Computed values

crystal & symmetry & case & method & remark & result \\
\hline
amorphous mixed oxide of indium, gallium and zinc in the atomic proportions 1:1:2 & - & In atom (bonded to 5 O; 3.02 Å from the defect) at interstitial H (charge -1; as a hydroxyl; nearest metals Ga at 2.5 Å, In at 2.7 Å, Ga at 2.8 Å, In at 3.0 Å and Zn at 3.1 Å) & DFT-r2SCAN & such values missed their lab check, which had only other elements; a learned potential made the glass; the structure isn't a minimum in HSE06; metals trap two of the electrons, and in HSE06 such forms are almost never as stable as charge +1; includes a lasting rearrangement of the glass & ¹¹⁵In quadrupolar coupling constant C_Q 181 MHz; electric field gradient asymmetry parameter 0.60 \\
monoclinic HfO2 & - & La_Hf-H_i, net spin 2 μB at charge +2 and 1 μB at charge +1 & HSE06 + one-dimensional multiphonon theory & the same atoms are lower as another defect; the host also self-traps holes; from an extrapolated curve; such values missed their lab check badly, and real capture can be far faster & σp(T = 300 K) for direct multiphonon capture of a hole at a defect of charge +1 4.7e-19 cm²; σp(T = 150 K) for direct multiphonon capture of a hole at a defect of charge +1 3e-21 cm²; σp(T = 450 K) for direct multiphonon capture of a hole at a defect of charge +1 4.8e-18 cm²; hole capture coefficient Cp at 300 K by direct multiphonon capture, initial charge state +1 3.1e-12 cm³/s; apparent activation energy Eσ for hole capture at charge +1, from the cross-section near 300 K 0.17 eV \\
gas-phase reaction Al(iPr-amd)(C2H5)2 → Al(iPr-amd)(C2H5) + C2H5 & - & iPr-amd: N,N'-diisopropylacetamidinate & a collision-limit estimate on r²SCAN-D4//PBE0-D3(BJ) with Lindemann falloff & not checked against measurements & log10 of an upper bound on the rate constant in s⁻¹ at 300 °C, in 100 Pa of N2 -7.6 \\
(530)[001] symmetric tilt CSL boundary (Σ = 17) in B1-phase TiN & - & - & DFT-r2SCAN & not checked against measurements & work of separation into two free surfaces 2.32 J/m2 \\
amorphous GaZnO_x (Ga/Zn = 1/1) & - & O atom (bonded to 1 Ga and 3 Zn; 2.85 Å from the defect) at interstitial H (charge -1; as a hydroxyl; nearest metals Ga at 2.3 Å, Zn at 2.5 Å, Zn at 2.8 Å, Zn at 2.9 Å and Zn at 3.0 Å) & LAK on r²SCAN geometries & such values missed their lab check; a learned potential made the glass; metals trap two of the electrons, and in HSE06 such forms are almost never as stable as charge +1; includes a lasting rearrangement of the glass & ¹⁷O quadrupole coupling constant (C_Q) -3.12 MHz \\
gas-phase dissociative ionization e⁻ + AlCl(OSiMe3) → Al(OSiMe3) + Cl⁺ + 2 e⁻ & - & - & ωB97M-V//ωB97X-D3(BJ) & not checked against measurements & 0 K thermochemical threshold energy 15.82 eV \\
amorphous In-Ga-Zn oxide (In:Ga:Zn = 5:1:3) & - & O atom (bonded to 4 In; 3.21 Å from the defect) at an O vacancy (charge +2; the missing O was bonded to 2 In and 1 Zn; nearest metals Zn at 2.0 Å, In at 2.4 Å, In at 2.5 Å, In at 3.4 Å and In at 3.5 Å) & DFT-r2SCAN & not checked against measurements; a learned potential made the glass; without the cell's charged background, about 0.2 eV higher per unit of positive charge; with the core hole its sign may differ & ΔEB(O 1s, initial state) with respect to the pristine-film O average -0.17 eV; initial-state O 1s core-level binding energy shift relative to the same atom in the defect-free structure 0.02 eV \\
cyclo[CCCH2CH2CHCHCHCH2]_ads → cyclo[CCCH2CH2CCHCHCH2]_ads + H_ads at the rhodium (211) surface & - & - & rev-vdW-DF2 & not checked against measurements & surface reaction energy ΔE, each adsorbate in its own cell 0.28 eV \\
a free-standing (101) film of 6 cation layers cut from rutile (P42/mnm) TiO2 & - & at -2% biaxial strain, bare & r²SCAN on r²SCAN+rVV10 geometries & not checked against measurements; these methods wrongly put other TiO2 phases below rutile & energy relative to the bulk rutile (P42/mnm) phase without strain 354.9 meV per cation; energy of the equally strained crystal that it was cut from relative to the bulk rutile (P42/mnm) phase without strain 39.3 meV per cation \\
Ti single atom on pristine 1H-phase WS2 monolayer, free-standing & - & - & r²SCAN+rVV10 & this method missed its lab check; a lower state that displaces an atom of the sheet isn't counted & depth of the deepest binding site below the free-atom energy (positive if bound) 1.87 eV; formation energy at the most stable site, referenced to bulk Ti 3.00 eV \\
a shorted capacitor of polar (Pca21) Hf0.5Zr0.5O2 (111) between Rh(111) electrodes & - & 6 cation planes thick, ordered alloy, fcc Rh strained to fit the film, abrupt single-domain model, polarization counted from cubic fluorite, polarized from bottom to top, with one O vacancy just above cation plane 1 from the bottom (by its place in the cubic fluorite), on a site that is fourfold in the bulk, one per 45 Å², neutral cell & RPBE on r²SCAN+rVV10 geometries & not checked against measurements & vacancy creation energy referred to O2 at 0 K, with no correction 3.46 eV \\
hexagonal wurtzite ZnO & - & (0001) film at 0% biaxial strain, single domain & DFT (LDA) & not checked against measurements & elastic stiffness C11 221 GPa; elastic stiffness C12 139 GPa; elastic stiffness C13 124 GPa; elastic stiffness C33 239 GPa; elastic stiffness C44 38 GPa \\
substitutional Cl at the Ru site 2.1 Å below the Al/Ru-terminated RuAl(110) surface & - & - & rev-vdW-DF2 & - & height h of Cl above the top atoms of the bare surface -2.48 Å; deviation of the chlorine atom from the regular lattice position 0.36 Å; minimum Cl–Al interatomic distance 2.51 Å; minimum Cl–Ru interatomic distance 2.69 Å; net charge on chlorine (Bader partitioning) -0.89 e; maximum atomic displacement d_max in the host 0.22 Å \\
diamond cubic Si & No. 227 & In_Si, charge 0, spin 1/2, about Cs symmetry, nucleus: Si with 4 Si at 2.34 to 2.36 Å, 6.16 Å from the atom with the most spin & DFT-HSE06 & the cell is far too small for this state & spin density integrated over the atom's Voronoi cell 0.019 electrons; p-orbital spin population in the atom's PAW sphere 0.009 electrons; d-orbital spin population in the atom's PAW sphere 0.001 electrons \\
initially bare α-Al2O3(0001), after adsorbing 10.2 HBr per nm² & - & 1.37 nm² cell & HSE06//r²SCAN+rVV10 & a rebuilt layer, which a real surface needn't reach & vacuum-level shift ΔE_vac from the unmodified surface, with the slab-interior potential as reference 2.79 eV \\
methylated amorphous SiO2 (a model of SiOCH), with 2.8 Si-CH3 and 1.4 OH per nm² & - & reaction O-H* + PH2(tBu) → O-PH2* + isobutane (PH2(tBu) = (tert-butyl)phosphine), 1.45 nm² cell & HSE06-D3(BJ)//r²SCAN+rVV10 & not checked against measurements; one patch of a glass that a learned potential made; the slab may have a lower form & reaction energy to the fully separated products, referenced to the separated reactants -0.37 eV \\
H elimination from cyclo[CH(SiH3)CHCHCHCH]* to give cyclo[CH(SiH2)CHCHCHCH]* + H* on the Si-terminated (011) face of RhSi in the MnP structure (b < a < c) & - & - & RPBE//rev-vdW-DF2 & not checked against measurements; a pose with a barely broken bond is lower & surface reaction energy ΔE, each adsorbate in its own cell -1.10 eV \\
otherwise hydrogen-covered (000-1) face of 4H-SiC with bilayer steps & - & reaction Br* + H* → HBr(g) (recombinative desorption) at two neighbouring atoms of a step's edge (Si-Br and Si-H), 2.62 nm² cell & RPBE//r²SCAN+rVV10 & not checked against measurements; a structure isn't fully relaxed; its electronic state is in doubt & reaction energy with products at infinite separation 3.39 eV; ΔE_des of the gaseous product -0.03 eV \\
the aqueous cleavage of the Si-O bond of Si(OH)3-OSi(OH)3 (a cluster model of SiO2) by water & - & 4 further explicit waters, in pure water, associative path & ωB97M-V/C-PCM//B3LYP-D4 & this method missed its lab check & overall free-energy barrier ΔG‡ (25 °C, largest climb from the reactants or any earlier minimum) 89.0 kJ/mol; decadic logarithm of the Eyring–Polanyi rate per bond in s⁻¹ at 25 °C in neat water -2.8 \\
a bilayer of α-In2Se3-type Ga2S3 (fourfold side up) on α-In2Se3-type Ga2S3 (fourfold side down) sliding from AbBcA BaCcB to AbBcA CbAaC stacking & - & sites lettered from the bottom, anions in capitals & r²SCAN+rVV10 & not checked against measurements & Frenkel-Kontorova shear soliton energy 0.684 eV/nm; formation energy of a tensile domain wall within the FK model 1.298 eV/nm; tensile domain-wall width w from the Frenkel-Kontorova (FK) model 7.33 nm \\
the gas-phase reaction CH2CCH2 → CH2CCH + H & - & - & optB88-vdW//PBE0-D3(BJ) & - & reaction enthalpy at 298 K 377.3 kJ/mol \\
amorphous Ta2O5 with 4.7 OH per nm² & - & reaction O-H* + MoOF4 → O-MoOF3* + HF, 1.27 nm² cell, gas at 10 Pa & transition-state theory on r²SCAN+rVV10 & not checked against measurements; one patch of a glass that a learned potential made; the slab has a lower form; with estimated vibrations & Arrhenius activation energy for product desorption into the gas phase at 250 °C 0.67 eV; lg(A/s⁻¹), desorption of the gaseous product, T = 250 °C 17.4; base-10 logarithm of the product desorption rate constant in s⁻¹ at 250 °C 10.9 \\
loss of a C atom from CHC* to the Al/Ir-terminated IrAl(110) surface, leaving CH* + C* & - & - & harmonic transition-state theory on rev-vdW-DF2 & this method missed its lab check on barriers & 200 °C forward rate constant, log10(k/s⁻¹) -8.5; 300 °C forward rate constant, log10(k/s⁻¹) -4.7; 400 °C forward rate constant, log10(k/s⁻¹) -2.1; base-10 logarithm of the per-site reverse rate constant in s⁻¹ at 300 °C and unit coverages 3.3 \\
low-density amorphous InGaZnO4 (5.53 g/cm³) & - & Zn atom (neighbours O at 1.92, 1.96, 1.96 and 2.03 Å; nearest metal In at 2.91 Å), defect-free, quenched sample 2 & HSE06 ΔSCF on r²SCAN geometries & not checked against measurements; a learned potential made the glass & Zn 2p XPS binding energy shift vs. the mean over Zn atoms in the defect-free film -0.01 eV \\
β-Si3N4 & - & B_N, 2c (on the threefold axis) N site, neutral, B relaxed off the site, 1e20 defects/cm³, averaged over directions & PBEsol (partly with r²SCAN force constants) + T-matrix and Boltzmann transport & the same calculation in r2SCAN missed its lab check; this method makes the pure crystal's conductivity far too high & lattice thermal conductivity κL at 200 K 166 W m-1 K-1; lattice thermal conductivity κL at 400 K 79.8 W m-1 K-1; lattice thermal conductivity κL at 600 K 52.9 W m-1 K-1 \\
gas-phase dissociative electron attachment e⁻ + GeH(NMe2)2 → Ge(NMe2)2 + H⁻ & - & - & ωB97M-V//ωB97X-D3(BJ) & not checked against measurements & 0 K thermochemical threshold energy 0.50 eV \\
gas-phase dissociative ionization e⁻ + GeMe2Br → GeMe2⁺ + Br + 2 e⁻ & - & - & ωB97M-V//ωB97X-D3(BJ) & not checked against measurements & 0 K thermochemical threshold energy 10.29 eV \\
amorphous In-Ga oxide (In:Ga = 3:1) & - & In atom (bonded to 6 O; 2.78 Å from the defect) at an O vacancy holding one H (charge +1; as H on metal; the missing O was bonded to 3 In and 1 Ga; nearest metals Ga at 1.8 Å, In at 2.3 Å, In at 2.4 Å, In at 2.8 Å and In at 3.7 Å) & DFT-r2SCAN & not checked against measurements; a learned potential made the glass; without the cell's charged background, about 0.2 eV higher per unit of positive charge; with the core hole its sign may differ & ΔEB(In 1s, initial state) with respect to the pristine-film In average 0.47 eV; initial-state In 1s core-level binding energy shift relative to the same atom in the defect-free structure 0.13 eV \\
gaseous IrCl4 & - & - & ωB97M-V//PBE0-D3(BJ) & a ground state's spin is unsure & ground-spin-state multiplicity 4 \\
amorphous mixed oxide of indium, gallium and zinc in the atomic proportions 2:3:1 & - & Zn atom (neighbours O at 1.85, 1.96 and 2.06 Å; nearest metal Zn at 2.57 Å; 1.89 Å from the defect) with the most spin in its sphere at an O vacancy (charge +1; the missing O was bonded to 1 In, 1 Ga and 2 Zn; nearest metals Zn at 1.9 Å, Zn at 1.9 Å, Ga at 2.0 Å, In at 2.4 Å and In at 3.3 Å) & HSE06 on r²SCAN geometries & not checked against measurements; a learned potential made the glass; the structure isn't a minimum in HSE06; the isotropic part lacks core polarization; this form is never the stable one in HSE06 & ⁶⁷Zn isotropic hyperfine parameter A_iso 273 MHz; smallest-magnitude principal value of the ⁶⁷Zn hyperfine tensor 260 MHz; ⁶⁷Zn hyperfine coupling Ayy (intermediate-magnitude principal value) 263 MHz; ⁶⁷Zn hyperfine tensor eigenvalue of greatest magnitude 297 MHz \\
near-interfacial As-centered dangling bond (back-bond atoms: 2 Ga) in Al2O3-covered, As-terminated GaAs(001) & - & 0.7 Å into the GaAs from interface 1, the upper As-terminated (001) face of GaAs against Al2O3, total charge 0, reaction: among the atoms of As• + HF, a step that breaks As-As, O-Al and F-H and forms As-H, As-As and Al-F & RPBE & one path at one site in one model; may include a change elsewhere in the stack; not checked against measurements & reaction energy ΔEr with non-interacting reactants and non-interacting products 0.41 eV \\
C & No. 227 & W_i, neutral & HSE06 (partly with r²SCAN force constants) + T-matrix and Boltzmann transport & the same calculation in r2SCAN missed its lab check; rough, as it's largely extrapolated to long waves; from a small supercell, whose images affect the defect strongly & lattice thermal conductivity at 300 K for a defect concentration of 1 × 10²¹ cm⁻³ 78.2 W m-1 K-1 \\